| Formula | Case | Theory | Remark | Thermodynamic transition level ε(+1/0) relative to the valence band maximum of amorphous ZrO2 [eV] | CTL (+1/0) depth below the a-ZrO2 CBM [eV] | Thermodynamic transition level ε(+1/0) relative to the valence band maximum of amorphous Al2O3 [eV] | CTL (+1/0) depth below the a-Al2O3 CBM [eV] |
|---|---|---|---|---|---|---|---|
| interstitial O near the a-ZrO2/a-Al2O3 interface | 5.3 Å into the amorphous ZrO2 from interface 1, bonded to 1 O + 2 Zr at charge +2, bonded to 3 Zr at charge -2 | HSE06 | one site in one model; this method missed its lab check | 1.57 | 3.49 | 1.59 | 3.84 |